First-principles data

compound & space group & method & B$_{0}$ [GPa] \\
\hline
Ta$_{4}$AlSi & I422, #97 & DFT-PBEsol & 208 \\
SrMg$_{5}$P$_{4}$ & P$\bar{3}$m1, #164 & DFT-r2SCAN & 63 \\
MgSiAs$_{2}$ (magnesium silicon arsenide) & Pna2$_{1}$, #33 & DFT-PBEsol & 62 \\
CaLaAsTe & R3m, #160 & DFT-r2SCAN & 51 \\